Simulation summary

DFT-PBEsol gives thortveitite-type As$_2$Mg$_2$O$_7$(110) surface (10.2 Å film) a surface energy of 0.55 J/m2.

rev-vdW-DF2 gives orthorhombic As$_2$Fe(100) surface (#58) (13.1 Å film) (remark: doubtful) a surface energy of 2.26 J/m2.

DFT-PBEsol predicts that the (010) surface of ZnAsS (Pnma) (3.7 Å film) has a surface energy of 0.32 J/m2.

DFT-PBEsol gives monoclinic ordered Mg$_{0.8}$Zn$_{0.2}$O(100) surface (#12) (8.6 Å film) a surface energy of 3.13 J/m2.